First-principles data

Calculations on a random alloy of Sr1.5Ba0.5Nb5O9 (P4/mmm) with DFT (r2SCAN) yield an E_f of -2.80 eV atom⁻¹.

Calculations on Sr vacancy in Sr2BN2F (Pnma) (site 4c at 0.18 0.25 0.52) with r2SCAN with HSE06 band edges (remark: further charges may be stable) yield a luminescence band width at 300 K for capture of an electron by the defect with charge -1 of 0.51 eV.

Calculations on Si on Ga's site in AgHg2GaS4 (I-42m) (in the growth that favours it most) with r2SCAN with HSE06 band edges yield a formation energy ΔE_f with the Fermi level at the center of the bandgap of -0.37 eV.

Calculations on an O monovacancy (V_O) in cubic Y3ScO6 (Ia-3) with r2SCAN with HSE06 band edges yield a double acceptor level (-1/-2) above E_v of 5.31 eV and a double acceptor level (-1/-2) below E_c of 0.06 eV.

With r2SCAN with HSE06 band edges, we obtain for Ti vacancy in TiFeIrAl (F-43m) a transition level (-2/-4) above E_v of 1.10 eV and a transition level (-2/-4) below E_c of 0.52 eV.

With hybrid DFT (HSE06), we obtain for Si vacancy in Cd2GeSiP4 (I-4) (remark: further charges may be stable) a transition level (+2/0) above E_v of 0.43 eV, a transition level (+2/0) below E_c of 1.66 eV, a transition level (0/-2) above E_v of 1.69 eV, a transition level (0/-2) below E_c of 0.39 eV, a transition level (-2/-4) above E_v of 2.05 eV and a transition level (-2/-4) below E_c of 0.03 eV.

With r2SCAN+rVV10, we obtain for the (110) surface of La2Bi (I4/mmm) (ending in half a plane of La over LaBi) a displacement of surface lanthanum atoms away from the middle of the slab of -0.24 Å.

With hybrid DFT (HSE06), we obtain for monoclinic ordered CuGaTe1.5S0.5 (1 1 -1) (C2) (outermost layer GaTe, subsurface Te, from the bulk band edges) a valence band maximum below the vacuum level of 5.37 eV.